Calculated properties

BaAlSiF (P4/nmm), (101) surface, 11.5 Å film / HSE12+SOC / electron affinity 3.63 eV
ReSTe (P-1), atomically thin sheet, 2-layer / HSE06+D3 / theoretical bandgap 1.59 eV
NbTi5O12 (C2/m), neutral V_O defect (site 4 of 5), pure-element reservoirs, 36-atom supercell / PBEsol / defect formation energy 5.05 eV
SrPtZn(100) surface (P4/nmm), film thickness 10.8 Å / rev-vdW-DF2 / N(E) within ~0.2 eV of E_F 0.374 states/eV per atom
Hf3VS4Se4 (Pm) / rVV10 / N(E) within ~0.4 eV of E_F 0.339 states/eV per atom / spin polarization near the Fermi level 71.65 % / maximum spin magnetic moment on a single atom 1.201 μB
Co5RhNi5 (P1) / HSE06 (remark: doubtful) / magnetic moment per atom 1.34 μB per atom
H-phase Ti2AlN, Co_Ti defect, substitution level 1/16 / PBEsol / substitution energy E_sub 2.70 eV
Sr2Rh5Zn5 (Pmmm), neutral Zn vacancy (next to 4 Rh and 4 Zn), 24-atom cell / SOGGA / N(E) within ~0.4 eV of E_F 0.744 states/eV per atom
Ti2MnFe(110) surface (P4/mmm), film thickness 8.3 Å / SevenNet-0 (machine-learned potential) / surface energy 2.13 J/m2
Sr4RhAg2 (C2/m), (110) surface, 13.2 Å film / HSE06 / theoretical bandgap 0.00 eV
Ni4Al (C2/m), Sn_Al defect, substitution level 1/6 / PBEsol / N(E) within ~0.4 eV of E_F 1.311 states/eV per atom
La2AlSi(010) surface (Pmc2_1), film thickness 12.1 Å / HSE06 (remark: doubtful: it includes the strain energy of another functional's geometry) / surface energy 1.15 J/m2
SrSiO3 (P-1), Y substituting for Sr (site 3 of 3), 1 in 6 / PBEsol (remark: doubtful: the moment doesn't fit the electron count, so bands are partly filled on this k-mesh) / net spin magnetisation per cell 0.889 μB / maximum spin magnetic moment on a single atom 0.116 μB
copper diphosphide(001) surface (P2_1/c), film thickness 3.4 Å / r2SCAN / vacuum work function 5.38 eV
Al3GaN4 (P3m1), neutral V_N defect (site 4 of 4), 32 atoms/cell / r2SCAN / average outward relaxation of the first-neighbor shell around the defect -0.032 Å / largest displacement of a host atom 0.075 Å
BaPbZr2O6 (R3) / LDA / directionally averaged hole effective mass (harmonic mean) 1.391 m_e